## isolated neutral I–Os diatomic system, lowest electronic state found, relative to the separate atoms
scalar-relativistic CCSD(T) results
remark: not checked against measurements
pair interaction energy at an interatomic distance of 0.5 Å: 4306.0 eV
pair interaction energy at an interatomic distance of 0.6 Å: 2393.0 eV
pair interaction energy at an interatomic distance of 0.7 Å: 1382.5 eV
pair interaction energy at an interatomic distance of 0.8 Å: 822.6 eV
pair interaction energy at an interatomic distance of 0.9 Å: 510.5 eV
pair interaction energy at an interatomic distance of 1 Å: 325.9 eV

## isolated neutral Be–Nb diatomic system, lowest electronic state found, relative to the separate atoms
scalar-relativistic ωB97M-V results
remark: not checked against measurements
pair interaction energy at an interatomic distance of 0.1 Å: 11191.3 eV
pair interaction energy at an interatomic distance of 0.125 Å: 7714.5 eV
pair interaction energy at an interatomic distance of 0.15 Å: 5573.8 eV
pair interaction energy at an interatomic distance of 0.2 Å: 3246.2 eV
pair interaction energy at an interatomic distance of 0.25 Å: 2107.6 eV
pair interaction energy at an interatomic distance of 0.3 Å: 1445.9 eV

## isolated neutral S–Zn diatomic system, lowest electronic state found, relative to the separate atoms
scalar-relativistic PBE0 results
remark: not checked against measurements
pair interaction energy at an interatomic distance of 1.8 Å: -0.711 eV
pair interaction energy at an interatomic distance of 2 Å: -1.422 eV

## isolated neutral Li–F diatomic system, lowest electronic state found, relative to the separate atoms
scalar-relativistic LDA results
remark: not checked against measurements
pair interaction energy at an interatomic distance of 0.6 Å: 50.46 eV
pair interaction energy at an interatomic distance of 0.7 Å: 30.62 eV
pair interaction energy at an interatomic distance of 0.8 Å: 16.34 eV
pair interaction energy at an interatomic distance of 0.9 Å: 6.825 eV
pair interaction energy at an interatomic distance of 1 Å: 0.857 eV
pair interaction energy at an interatomic distance of 1.1 Å: -2.737 eV

## an isolated pair of neutral Tc and Pt atoms, lowest electronic state found, relative to the separate atoms
scalar-relativistic LDA results
remark: not checked against measurements
pair interaction energy at an interatomic distance of 0.9 Å: 404.5 eV
pair interaction energy at an interatomic distance of 1 Å: 242.5 eV

## isolated neutral Ga–Sr diatomic system, lowest electronic state found, relative to the separate atoms
scalar-relativistic ωB97M-V results
remark: not checked against measurements
pair interaction energy at an interatomic distance of 0.6 Å: 1060.3 eV
pair interaction energy at an interatomic distance of 0.7 Å: 585.9 eV
pair interaction energy at an interatomic distance of 0.8 Å: 344.2 eV
pair interaction energy at an interatomic distance of 0.9 Å: 214.6 eV
pair interaction energy at an interatomic distance of 1 Å: 139.8 eV
pair interaction energy at an interatomic distance of 1.1 Å: 93.44 eV

## isolated neutral Li–Y diatomic system, lowest electronic state found, relative to the separate atoms
scalar-relativistic MP2 results
remark: not checked against measurements
pair interaction energy at an interatomic distance of 2 Å: 1.271 eV
pair interaction energy at an interatomic distance of 2.2 Å: 0.682 eV
pair interaction energy at an interatomic distance of 2.4 Å: 0.352 eV

## isolated neutral Zr–In diatomic system, lowest electronic state found, relative to the separate atoms
scalar-relativistic LDA results
remark: not checked against measurements
pair interaction energy at an interatomic distance of 0.7 Å: 966.5 eV
pair interaction energy at an interatomic distance of 0.8 Å: 572.9 eV
pair interaction energy at an interatomic distance of 0.9 Å: 349.0 eV
pair interaction energy at an interatomic distance of 1 Å: 221.0 eV
pair interaction energy at an interatomic distance of 1.1 Å: 144.4 eV
pair interaction energy at an interatomic distance of 1.2 Å: 96.17 eV